Computed values

purple plague (AuAl₂) (Fm3̄m, #225) by r²SCAN+SOC → density of states within about 0.4 eV of the Fermi level 0.271 states/eV per atom
CuSbSe (Pmn2₁, #31), (100) surface, 9.6 Å film by PBEsol → density of states within about 0.2 eV of the Fermi level 0.372 states/eV per atom
Y₂ZrIr₃ (P6₃/mmc, #194) by PBEsol → bulk modulus 168 GPa
Au₂Ga₂Sn (P6₃/mmc, #194), point defect Al_Ga, 1 in 12 by r2SCAN → density of states within about 0.4 eV of the Fermi level 0.288 states/eV per atom
Sc₃RhGa₂ (P4/mmm, #123), point defect Sc_Ga×, 24-atom cell by PBEsol → density of states within about 0.4 eV of the Fermi level 0.748 states/eV per atom
Ta2NbWC4 (P4mm) by PBEsol+DMFT → largest lasting moment of a d shell in the paramagnet 0.056 μB, largest instantaneous moment of a d shell 1.651 μB, mass enhancement of the quasiparticles 1.014
Cr5Mn, (100) film, about 13 Å thick ({100} on the underlying cubic axes), with Mo for the outermost Cr by HSE06 → work function 4.73 eV
Ti₃Nb₃Al₁₀ (Cmmm, #65), point defect Hf_Nb (next to 12 Al), 1 in 6 by PBEsol → substitution energy -0.23 eV